Simulation summary

rutile TiO₂ supercell (8 formula units) containing 1 interstitial H plus 1 B substituting for Ti, stress-free P1 cell, most stable atomic arrangement found, axes from the ideal rutile unit cell (a ≤ b)
functional: r2SCAN+rVV10
remark: not checked against measurements
a: 4.587 angstrom
unit cell parameter b: 4.674 angstrom
c-axis lattice constant: 2.913 angstrom
cell volume per formula unit: 31.22 Å³
maximum absolute deviation of the lattice angles α, β, γ from 90°: 0.6 degrees